Relaxed structures from a DFT study of HNMe2 adsorbed on hydroxylated α-Al2O3(0001), with 5.1 terminal OH and 5.1 bridging OH per nm²

They can include metastable forms and reference structures, such as a clean host or a free molecule. Learned potentials proposed many of the starting structures, and made any amorphous part.

A slab (Al56C2H35NO98), relaxed in r2SCAN+rVV10 with the first 56 atoms held:
192
Lattice="12.5758 0 0 -6.2879 10.891 0 0 0 33" pbc="T T F"
H 12.078 0.426 5.001
H 7.579 1.984 5.002
H 3.086 3.545 5.004
H -1.402 5.098 5.001
H 6.686 6.653 5.001
H 2.189 8.203 5
H -2.3 9.76 5
O 7.993 1.371 5.608
O 3.509 2.935 5.607
O -0.982 4.489 5.608
O 7.103 6.043 5.608
O 2.608 7.595 5.608
O -1.886 9.149 5.608
O 6.199 10.703 5.608
H 1.772 1.181 7.071
H 9.855 2.739 7.071
H 5.361 4.297 7.069
H 0.868 5.855 7.068
H -3.622 7.409 7.069
H 4.464 8.963 7.069
H -0.028 10.52 7.068
Al 7.934 1.521 7.303
Al 3.443 3.078 7.303
Al -1.048 4.633 7.303
Al 7.036 6.189 7.303
Al 2.545 7.744 7.303
Al -1.947 9.3 7.302
Al 6.138 10.855 7.303
O 1.209 1.086 7.858
O 9.293 2.642 7.858
O 4.803 4.198 7.859
O 0.311 5.755 7.858
O -4.18 7.31 7.858
O 3.904 8.866 7.857
O -0.588 10.422 7.856
O 10.981 0.625 8.012
O 3.784 1.529 8.037
O 6.489 2.181 8.012
O -0.707 3.085 8.038
O 1.997 3.737 8.011
O 7.378 4.64 8.038
O -2.493 5.293 8.012
O 2.887 6.196 8.038
O 5.591 6.848 8.012
O -1.605 7.752 8.038
O 1.1 8.405 8.012
O 6.479 9.307 8.038
O -3.392 9.96 8.012
O 1.988 10.864 8.038
Al 5.336 1.127 8.858
Al 0.845 2.683 8.858
Al 8.929 4.239 8.858
Al 4.438 5.795 8.858
Al -0.054 7.351 8.858
Al -4.545 8.906 8.858
Al 3.539 10.462 8.858
Al 2.732 0.519 9.204
Al 10.817 2.078 9.202
Al 6.325 3.634 9.202
Al 1.83 5.189 9.2
Al -2.657 6.744 9.206
Al 5.429 8.299 9.204
Al 0.934 9.856 9.201
O 4.304 0.08 10.102
O 6.746 0.55 10.13
O 9.607 0.963 10.143
O -0.187 1.632 10.099
O 2.255 2.102 10.129
O 5.115 2.521 10.142
O 7.895 3.192 10.099
O 10.338 3.657 10.124
O 0.623 4.07 10.133
O 3.406 4.748 10.097
O 5.849 5.218 10.131
O 8.706 5.632 10.137
O -1.088 6.304 10.096
O 1.356 6.777 10.119
O 4.218 7.19 10.14
O 7 7.859 10.105
O -3.138 8.328 10.13
O -0.274 8.748 10.137
O 2.507 9.417 10.099
O 4.95 9.882 10.131
O -4.765 10.299 10.142
Al 3.575 3.118 10.95
Al 2.674 7.783 10.947
Al 12.565 0.002 10.951
Al 8.069 1.564 10.952
Al -0.915 4.671 10.966
Al 7.18 6.23 10.961
Al -1.813 9.333 10.959
Al 5.404 1.033 11.459
Al 0.908 2.592 11.458
Al 9.001 4.15 11.459
Al 4.509 5.703 11.456
Al 0.002 7.252 11.458
Al -4.466 8.793 11.477
Al 3.606 10.368 11.459
O 8.357 0.073 12.282
O 11.219 0.488 12.293
O 1.085 0.961 12.326
O 3.868 1.631 12.283
O 6.726 2.046 12.294
O 9.168 2.511 12.318
O -0.62 3.188 12.279
O 2.24 3.596 12.286
O 4.679 4.072 12.319
O 7.458 4.741 12.278
O -2.269 5.142 12.282
O 0.209 5.609 12.265
O 2.972 6.299 12.269
O 5.828 6.716 12.291
O -1.526 7.873 12.273
O 1.333 8.268 12.285
O 3.778 8.74 12.323
O 6.564 9.408 12.287
O -3.159 9.832 12.297
O -0.71 10.303 12.326
O 8.29 7.176 12.35
Al 2.656 0.52 13.216
Al 10.747 2.087 13.202
Al 6.251 3.637 13.21
Al 1.748 5.188 13.188
Al 5.346 8.297 13.216
Al 0.854 9.848 13.215
Al -2.665 6.709 13.343
Al 3.645 3.028 13.549
Al 7.242 6.143 13.547
Al 2.733 7.687 13.546
Al 6.333 10.806 13.55
Al 8.14 1.472 13.55
Al -0.859 4.636 13.578
Al -1.746 9.246 13.551
O 6.993 0.419 14.418
O 9.69 1.067 14.39
O 2.498 1.977 14.421
O 5.199 2.63 14.39
O -1.984 3.506 14.406
O 0.711 4.182 14.378
O 6.076 5.09 14.407
O 8.739 5.742 14.435
O -1.249 6.163 14.442
O 1.586 6.634 14.395
O 4.285 7.296 14.389
O -2.9 8.231 14.447
O -0.197 8.841 14.398
O 5.183 9.755 14.42
O -4.695 10.416 14.402
O -0.311 1.507 14.564
O 7.787 3.077 14.557
O 3.277 4.621 14.55
O 6.856 7.739 14.559
O 2.369 9.28 14.555
O -2.108 10.855 14.552
Al 0.033 7.196 15.003
Al 5.538 1.076 15.104
Al 1.037 2.635 15.095
Al 9.168 4.206 15.086
Al 4.624 5.741 15.1
Al -4.364 8.854 15.107
Al 3.72 10.401 15.104
H 11.671 1.422 15.326
H 7.202 3 15.327
H 2.674 4.549 15.306
H 6.297 7.622 15.344
H 1.755 9.167 15.299
H -2.665 10.743 15.337
O 5.464 1.18 16.815
O 0.969 2.752 16.816
O 9.11 4.146 16.832
O 4.537 5.872 16.81
O 0.165 7.224 16.766
O -4.394 8.859 16.833
O 3.664 10.532 16.817
H 1.004 6.884 17.087
H 9.301 3.289 17.223
H 1.557 2.215 17.347
H -4.949 9.486 17.294
H 5.935 0.548 17.358
H 4.954 5.218 17.371
H -1.06 6.406 17.429
H 3.999 9.83 17.374
H -2.398 5.297 17.456
N -1.749 5.878 18.04
H -3.104 7.487 18.118
H -0.396 4.277 18.211
C -2.548 6.853 18.81
C -0.957 4.945 18.867
H -1.876 7.463 19.412
H -1.628 4.368 19.503
H -0.268 5.517 19.489
H -3.241 6.316 19.456

A slab (Al56H28O98), relaxed in r2SCAN+rVV10 with the first 56 atoms held:
182
Lattice="12.5758 0 0 -6.2879 10.891 0 0 0 29" pbc="T T F"
H 12.078 0.426 5.001
H 7.579 1.984 5.002
H 3.086 3.545 5.004
H -1.402 5.098 5.001
H 6.686 6.653 5.001
H 2.189 8.203 5
H -2.3 9.76 5
O 7.993 1.371 5.608
O 3.509 2.935 5.607
O -0.982 4.489 5.608
O 7.103 6.043 5.608
O 2.608 7.595 5.608
O -1.886 9.149 5.608
O 6.199 10.703 5.608
H 1.772 1.181 7.071
H 9.855 2.739 7.071
H 5.361 4.297 7.069
H 0.868 5.855 7.068
H -3.622 7.409 7.069
H 4.464 8.963 7.069
H -0.028 10.52 7.068
Al 7.934 1.521 7.303
Al 3.443 3.078 7.303
Al -1.048 4.633 7.303
Al 7.036 6.189 7.303
Al 2.545 7.744 7.303
Al -1.947 9.3 7.302
Al 6.138 10.855 7.303
O 1.209 1.086 7.858
O 9.293 2.642 7.858
O 4.803 4.198 7.859
O 0.311 5.755 7.858
O -4.18 7.31 7.858
O 3.904 8.866 7.857
O -0.588 10.422 7.856
O 10.981 0.625 8.012
O 3.784 1.529 8.037
O 6.489 2.181 8.012
O -0.707 3.085 8.038
O 1.997 3.737 8.011
O 7.378 4.64 8.038
O -2.493 5.293 8.012
O 2.887 6.196 8.038
O 5.591 6.848 8.012
O -1.605 7.752 8.038
O 1.1 8.405 8.012
O 6.479 9.307 8.038
O -3.392 9.96 8.012
O 1.988 10.864 8.038
Al 5.336 1.127 8.858
Al 0.845 2.683 8.858
Al 8.929 4.239 8.858
Al 4.438 5.795 8.858
Al -0.054 7.351 8.858
Al -4.545 8.906 8.858
Al 3.539 10.462 8.858
Al 2.734 0.517 9.206
Al 10.817 2.074 9.199
Al 6.327 3.633 9.204
Al 1.829 5.191 9.198
Al -2.658 6.745 9.202
Al 5.427 8.3 9.203
Al 0.934 9.858 9.206
O 4.309 0.082 10.107
O 6.749 0.557 10.145
O 9.607 0.963 10.147
O -0.183 1.627 10.092
O 2.26 2.101 10.13
O 7.893 3.188 10.108
O 10.334 3.649 10.113
O 0.627 4.068 10.123
O 3.402 4.752 10.098
O 5.846 5.219 10.131
O 8.701 5.631 10.129
O -1.087 6.305 10.089
O 1.359 6.782 10.121
O 4.212 7.189 10.146
O 6.998 7.859 10.099
O -3.137 8.329 10.127
O -0.272 8.752 10.137
O 2.504 9.42 10.105
O 4.946 9.877 10.126
O -4.763 10.298 10.139
O 5.118 2.522 10.151
Al -0.916 4.667 10.936
Al 6.274 10.887 10.944
Al 8.077 1.558 10.981
Al 3.572 3.121 10.952
Al 7.177 6.234 10.95
Al 2.669 7.792 10.963
Al -1.81 9.334 10.963
Al 4.493 5.718 11.45
Al 5.41 1.033 11.473
Al 0.917 2.582 11.454
Al 8.997 4.14 11.451
Al 0.008 7.253 11.46
Al -4.462 8.8 11.473
Al 3.599 10.366 11.465
O -2.276 5.13 12.248
O 0.222 5.599 12.242
O 8.357 0.087 12.3
O 11.226 0.477 12.274
O 1.097 0.955 12.322
O 3.876 1.635 12.299
O 6.736 2.07 12.33
O 9.169 2.515 12.338
O -0.617 3.176 12.251
O 2.24 3.592 12.289
O 4.658 4.084 12.308
O 7.458 4.739 12.278
O 2.959 6.303 12.29
O 5.822 6.713 12.29
O 8.288 7.172 12.331
O -1.519 7.883 12.261
O 1.327 8.27 12.302
O 3.768 8.736 12.328
O 6.564 9.399 12.274
O -3.149 9.834 12.292
O -0.697 10.306 12.347
Al 2.664 0.514 13.231
Al 10.764 2.058 13.187
Al 6.211 3.665 13.153
Al 1.746 5.19 13.201
Al 5.338 8.293 13.217
Al 0.864 9.86 13.245
Al -2.667 6.719 13.29
Al -0.836 4.612 13.514
Al 7.238 6.149 13.539
Al -6.228 10.788 13.539
Al 8.159 1.506 13.617
Al 3.638 3.029 13.56
Al 2.707 7.685 13.576
Al -1.731 9.249 13.565
O -1.277 6.125 14.336
O 6.997 0.44 14.446
O 9.717 1.047 14.383
O 2.499 1.983 14.446
O 5.228 2.657 14.385
O -1.935 3.476 14.377
O 0.715 4.174 14.359
O 6.089 5.074 14.392
O 8.733 5.771 14.429
O 1.542 6.646 14.445
O 4.276 7.286 14.398
O -2.896 8.226 14.423
O -0.192 8.823 14.441
O 5.191 9.742 14.402
O -4.686 10.403 14.391
O -0.306 1.483 14.522
O 6.855 7.737 14.545
O 3.278 4.63 14.555
O 2.371 9.294 14.566
O -2.097 10.861 14.552
O 7.97 3.102 14.818
Al -0.061 7.146 15.041
Al 5.541 1.101 15.127
Al 1.013 2.626 15.091
Al 9.33 4.313 15.076
Al 4.644 5.732 15.105
Al -4.354 8.849 15.11
Al 3.748 10.391 15.117
H 11.695 1.392 15.3
H 2.677 4.554 15.313
H 6.315 7.635 15.345
H 1.752 9.191 15.306
H 7.18 3.218 15.367
H -2.624 10.745 15.36
O -2.408 4.802 16.705
H -1.818 5.634 16.65
O -0.528 6.795 16.703
O 5.41 1.06 16.828
O 0.74 2.755 16.783
O 4.729 5.694 16.812
O -4.515 8.932 16.812
O 3.736 10.48 16.825
H -1.786 4.12 17.006
H 5.059 1.782 17.346
H 1.048 2.101 17.411
H 4.223 6.266 17.387
H -4.014 8.374 17.405
H 4.351 9.981 17.36
H -0.204 7.202 17.504

A slab (Al56H28O98), relaxed in r2SCAN+rVV10 with the first 56 atoms held:
182
Lattice="12.5758 0 0 -6.2879 10.891 0 0 0 29" pbc="T T F"
H 12.078 0.426 5.001
H 7.579 1.984 5.002
H 3.086 3.545 5.004
H -1.402 5.098 5.001
H 6.686 6.653 5.001
H 2.189 8.203 5
H -2.3 9.76 5
O 7.993 1.371 5.608
O 3.509 2.935 5.607
O -0.982 4.489 5.608
O 7.103 6.043 5.608
O 2.608 7.595 5.608
O -1.886 9.149 5.608
O 6.199 10.703 5.608
H 1.772 1.181 7.071
H 9.855 2.739 7.071
H 5.361 4.297 7.069
H 0.868 5.855 7.068
H -3.622 7.409 7.069
H 4.464 8.963 7.069
H -0.028 10.52 7.068
Al 7.934 1.521 7.303
Al 3.443 3.078 7.303
Al -1.048 4.633 7.303
Al 7.036 6.189 7.303
Al 2.545 7.744 7.303
Al -1.947 9.3 7.302
Al 6.138 10.855 7.303
O 1.209 1.086 7.858
O 9.293 2.642 7.858
O 4.803 4.198 7.859
O 0.311 5.755 7.858
O -4.18 7.31 7.858
O 3.904 8.866 7.857
O -0.588 10.422 7.856
O 10.981 0.625 8.012
O 3.784 1.529 8.037
O 6.489 2.181 8.012
O -0.707 3.085 8.038
O 1.997 3.737 8.011
O 7.378 4.64 8.038
O -2.493 5.293 8.012
O 2.887 6.196 8.038
O 5.591 6.848 8.012
O -1.605 7.752 8.038
O 1.1 8.405 8.012
O 6.479 9.307 8.038
O -3.392 9.96 8.012
O 1.988 10.864 8.038
Al 5.336 1.127 8.858
Al 0.845 2.683 8.858
Al 8.929 4.239 8.858
Al 4.438 5.795 8.858
Al -0.054 7.351 8.858
Al -4.545 8.906 8.858
Al 3.539 10.462 8.858
Al 2.732 0.521 9.203
Al 10.817 2.076 9.203
Al 6.325 3.632 9.202
Al 1.834 5.188 9.202
Al -2.657 6.744 9.203
Al 5.427 8.3 9.203
Al 0.936 9.856 9.202
O 4.304 0.08 10.097
O 6.746 0.548 10.128
O 9.608 0.964 10.141
O -0.187 1.636 10.098
O 2.254 2.104 10.128
O 5.116 2.52 10.14
O 7.898 3.191 10.098
O 10.339 3.66 10.13
O 0.625 4.076 10.141
O 3.407 4.746 10.097
O 5.848 5.216 10.128
O 8.71 5.631 10.14
O -1.085 6.303 10.098
O 1.356 6.772 10.128
O 4.218 7.188 10.14
O 6.999 7.859 10.098
O -3.136 8.328 10.128
O -0.274 8.743 10.14
O 2.509 9.415 10.098
O 4.95 9.884 10.129
O -4.766 10.299 10.14
Al 12.561 0.005 10.954
Al 8.069 1.56 10.954
Al 3.578 3.116 10.954
Al -0.913 4.673 10.956
Al 7.171 6.227 10.955
Al 2.68 7.783 10.953
Al -1.813 9.34 10.953
Al 5.406 1.031 11.461
Al 0.914 2.588 11.462
Al 9 4.143 11.462
Al 4.509 5.698 11.462
Al 0.015 7.255 11.462
Al -4.476 8.809 11.462
Al 3.61 10.366 11.462
O 8.36 0.07 12.278
O 11.221 0.489 12.29
O 1.087 0.957 12.32
O 3.867 1.627 12.276
O 6.73 2.042 12.287
O 9.172 2.511 12.32
O -0.624 3.184 12.278
O 2.238 3.6 12.289
O 4.681 4.067 12.32
O 7.461 4.737 12.276
O -2.253 5.157 12.292
O 0.187 5.625 12.32
O 2.969 6.294 12.273
O 5.832 6.711 12.288
O 8.273 7.178 12.319
O -1.525 7.849 12.276
O 1.341 8.268 12.286
O 3.783 8.736 12.321
O 6.562 9.405 12.279
O -3.153 9.823 12.286
O -0.71 10.291 12.316
Al 2.659 0.514 13.219
Al 10.743 2.073 13.219
Al 6.254 3.624 13.221
Al 1.759 5.183 13.216
Al -2.733 6.74 13.22
Al 5.354 8.292 13.224
Al 0.86 9.849 13.219
Al 8.14 1.464 13.553
Al 3.649 3.022 13.554
Al -0.845 4.582 13.558
Al 7.244 6.129 13.553
Al 2.749 7.687 13.551
Al -1.744 9.242 13.551
Al -6.236 10.802 13.553
O 6.986 0.413 14.408
O 9.691 1.06 14.383
O 2.497 1.969 14.406
O 5.198 2.613 14.381
O -1.995 3.525 14.409
O 0.706 4.171 14.378
O 6.088 5.08 14.405
O 8.794 5.723 14.38
O 1.595 6.633 14.397
O 4.297 7.281 14.378
O -2.9 8.194 14.406
O -0.195 8.838 14.373
O 5.189 9.749 14.411
O -4.686 10.397 14.381
O -0.31 1.506 14.568
O 7.77 3.059 14.552
O 3.284 4.615 14.567
O -1.205 6.177 14.582
O 6.876 7.721 14.562
O 2.381 9.277 14.567
O -2.11 10.837 14.552
Al 5.537 1.065 15.116
Al 1.052 2.627 15.115
Al 9.131 4.176 15.12
Al 4.644 5.737 15.118
Al 0.16 7.3 15.121
Al -4.345 8.848 15.12
Al 3.737 10.401 15.117
H 11.702 1.407 15.353
H 7.227 2.957 15.351
H 2.723 4.514 15.354
H -1.782 6.093 15.359
H 6.342 7.591 15.363
H 1.826 9.167 15.359
H -2.649 10.723 15.352
O 5.432 1.184 16.811
O 1.004 2.763 16.812
O 9.026 4.267 16.813
O 4.597 5.901 16.812
O 0.189 7.511 16.808
O -4.321 8.861 16.818
O 3.685 10.553 16.813
H 5.838 0.562 17.414
H 1.542 2.247 17.41
H 9.46 3.672 17.421
H 5.059 5.32 17.415
H 0.583 6.895 17.424
H -4.836 9.431 17.384
H 3.966 9.875 17.426
